Formula & Symmetry & System & Functional & Remark & top zone-centre optical mode [1/cm] \\
\hline
HfAu$_2$ & I4/mmm & P = 9 GPa & DFT-PBEsol & without LO-TO splitting & 164 \\
CuAuIn & Imma & - & PET-OMat-S (machine-learned potential) & without LO-TO splitting & 209 \\
Mn$_2$Fe$_3$Pd$_2$Ni$_3$ & P4/mmm & - & DFT-PBEsol & without LO-TO splitting & 282 \\
K$_2$AuCuSe$_2$ & C2/m & - & DFT-r2SCAN & without LO-TO splitting & 312 \\
Pb2Ge3 & R3m & - & PET-OMat-S (machine-learned potential) & without LO-TO splitting & 233 \\
Pb$_2$MgSn$_2$S$_5$ & R$\bar{3}$m & - & PET-OMAD-S (machine-learned potential) & without LO-TO splitting & 281 \\
Y$_4$HfSi$_3$O$_{14}$ & R$\bar{3}$m & - & SevenNet-0+D3(BJ) (machine-learned potential) & without LO-TO splitting & 793 \\
WTiPt$_2$ & Cmmm & - & EAM (force field) & without LO-TO splitting & 237 \\
WMoS$_3$Se & - & isolated sheet, +2% in-plane uniaxial strain perpendicular to the shortest lattice vector & GFN1-xTB (tight binding) & without LO-TO splitting & 415 \\
Ta$_2$Cd & Fmmm & - & PET-MAD-S 1.6 (machine-learned potential) & without LO-TO splitting & 163 \\
In$_2$AlN$_2$Sb & P$\bar{3}$m1 & - & PET-OMat-S (machine-learned potential) & without LO-TO splitting & 533 \\
C$_5$H$_5$NO$_3$ & Pnma & P = 4 GPa & r²SCAN+D3(BJ) & without LO-TO splitting & 3243 \\
RbBaCl$_3$ & P4/mbm & - & PET-OMAD-S (machine-learned potential) & without LO-TO splitting & 219 \\
Cu$_2$CdIn$_2$Se$_5$ & Cm & - & SevenNet-l3i5 (machine-learned potential) & without LO-TO splitting & 209 \\
BiInF6 & R-3 & - & DFT-PBEsol & doubtful: it relaxed to a cell whose proportions differ from the given one's by over 8%; without LO-TO splitting & 550 \\
CoPt2Pd & P4/mmm & - & MACE-MPA-0 (machine-learned potential) & without LO-TO splitting & 209 \\
CaCo2Pb2 & I4/mmm & - & DFT-PBEsol & without LO-TO splitting & 224 \\
HgMgSeTe & P3m1 & - & SevenNet-0 (machine-learned potential) & without LO-TO splitting & 248 \\
Cu$_4$Cd$_3$GeBi$_4$ & P$\bar{4}$3m & - & PET-OMAD-S (machine-learned potential) & without LO-TO splitting & 155 \\
InGaAs$_2$ & P3m1 & - & DFT (LDA) & without LO-TO splitting & 254 \\
Hf4Ru8SnGe3 & Pm-3m & - & PET-OMat-S (machine-learned potential) & without LO-TO splitting & 239 \\
YbAu$_2$ & P6/mmm & - & DFT-PBEsol & without LO-TO splitting & 146 \\
Sc$_6$AsS$_4$ & Cmcm & - & DFT-PBEsol & without LO-TO splitting & 401 \\
CaHgPH & R$\bar{3}$m & - & DFT-r2SCAN & without LO-TO splitting & 1185 \\
In3Sn4 & C2/m & - & PET-OMAD-S (machine-learned potential) & without LO-TO splitting & 128 \\
Ca4Zn2N2BiSb & P4/mmm & - & DFT-PBEsol & without LO-TO splitting & 492 \\
CaTiPb$_2$O$_6$ & F$\bar{4}$3m & - & SevenNet-l3i5 (machine-learned potential) & without LO-TO splitting & 793 \\
WTe$_2$F & R$\bar{3}$m & - & PET-OMat-S (machine-learned potential) & without LO-TO splitting & 188 \\
La$_5$Ga$_2$Sn & I4/mcm & - & PET-OMat-S (machine-learned potential) & without LO-TO splitting & 139 \\
Hf$_6$MnAs$_2$ & P$\bar{6}$2m & - & PET-OMat-S (machine-learned potential) & without LO-TO splitting & 228 \\
C$_{20}$H$_8$N$_2$S$_4$ & P2$_1$ & P = 6 GPa & r²SCAN+D3(BJ) & without LO-TO splitting & 3315 \\
Pb2AlGaSn2H2 & P3m1 & - & MACE-MPA-0 (machine-learned potential) & without LO-TO splitting & 1365 \\